When ordered MgTe0.8S0.2 (I-4) is calculated with HSE06, the computed electronic band gap is 3.30 eV. When BaPrBi (I4/mmm) is calculated with r2SCAN (remark: 4f levels left out), the computed electronic band gap is 0.00 eV. When GaTe (R-3m) is calculated with HSE06+D3, the computed electronic band gap is 0.49 eV. In the lab, GaTe (monoclinic, C2/m) shows a band gap of 1.7 eV. When Ag2HgSiSe3S (Cm) is calculated with DD-r2SCANH with spin-orbit coupling, the computed electronic band gap is 1.30 eV. When layered LiNbO2 is calculated with HSE06, the computed electronic band gap is 2.40 eV. When ordered Cd0.2Zn0.8Te (I-4) is calculated with r2SCAN+rVV10, the computed electronic band gap is 1.67 eV. We ran evGW0 on ZnIn2SnP4 (I-4) and found that its computed electronic band gap is 1.59 eV. We ran HSE06 on Gd4Te7 (Pban) and found that its computed electronic band gap is 0.00 eV. When Ti3Nb3Sn2 (R32) (no spin) is calculated with r2SCAN, the computed electronic band gap is 0.00 eV. We ran DD-r2SCANH with spin-orbit coupling on Li4TeO5 (P-1) and found that its computed electronic band gap is 6.67 eV. We ran r2SCAN on BiSc4Te3 (R-3m) and found that its computed electronic band gap is 0.00 eV. When Mg3Ga2S6 (R3) is calculated with HSE06, the computed electronic band gap is 3.21 eV.